First-principles data

Ca2Pt3Sn (R-3m, no. 166), Pd incorporated on the Pt sublattice (PdPt), 1 in 12 by LDA (remark: doubtful: it includes the strain energy of another functional's geometry) -> substitution energy 0.20 eV
Ca3Au4Ge2 (C2/m, no. 12) by optB88-vdW -> density of states within about 0.2 eV of the Fermi level 0.438 states/eV per atom
LaFeF6 (Fm-3m, no. 225) by PBEsol+U+SOC -> magnetic moment 0.62 μB/atom
BaCuAs (I41md), (100) surface, 4.4 Å film by HSE06 -> computed band gap 0.55 eV
Ba2HfSe4 (I4/mmm, no. 139) by PBEsol -> elastic Debye temperature 219.7 K
MgPb4Se5 (100) surface (C2/m, no. 12), 18.3 Å film by PBEsol -> surface energy 0.44 J/m2
Mo3PbO8 (Immm, no. 71) by HSE06 (remark: doubtful: it includes the strain energy of another functional's geometry) -> formation energy -1.63 eV/atom
AgCuZnGeTe4 (I-4, no. 82) by r²SCAN+SOC -> density of states within about 0.4 eV of the Fermi level 0.130 states/eV per atom
Nb2Co2In (100) surface (P4/mbm, no. 127), 14.0 Å film by vdW-DF (remark: doubtful: it includes the strain energy of another functional's geometry) -> surface energy 2.02 J/m2
CaIn3 (P63/mmc), Hf substituting for Ca, 1 in 6 by rev-vdW-DF2 -> density of states within about 0.4 eV of the Fermi level 0.488 states/eV per atom
LaTlSeTe (R3m, no. 160) by PET-MAD-S 1.6 (machine-learned potential) -> volume 35.5 Å³/atom
Ga8Se3S5 (P1), neutral Ga vacancy (site 3 of 8), 32-atom cell, from the pure elements by HSE06+D3(BJ) (remark: doubtful: it includes the strain energy of another functional's geometry) -> formation energy 3.19 eV
RuPtNi2Al2 (110) surface (P4mm, no. 99), 9.9 Å film by r2SCAN -> density of states within about 0.2 eV of the Fermi level 0.825 states/eV per atom
NdY3S6 (100) surface (P21/m, no. 11), 10.3 Å film by MS0 -> largest spin moment on one atom 2.593 μB
La2PbI2 (P-3m1, no. 164) by r²SCAN+rVV10 -> electron effective mass 0.33 m_e
IrNi (10-10) surface (R-3m, no. 166), 5.3 Å film by PBEsol+SOC -> density of states within about 0.2 eV of the Fermi level 1.755 states/eV per atom, largest spin moment on one atom 0.471 μB, largest orbital moment on one atom, in size 0.040 μB